Simulation summary

1. C dangling bond with three Si neighbors and an added F atom near the 4H-SiC(11-20)/SiO₂ interface, 0.9 Å on the 4H-SiC side of interface 2: r²SCAN (remark: one site in one model; the site was built around H, so may be tight; a lower structure may be missing; the passivant doesn't stay bonded at the defect; the defect moves or rebonds away from this site; its depth differs with its charge; not checked against measurements) E_bind(F) w.r.t. F_i 5.7 Å into 4H-SiC, positive if bound, E_F = E_midgap of 4H-SiC 3.32 eV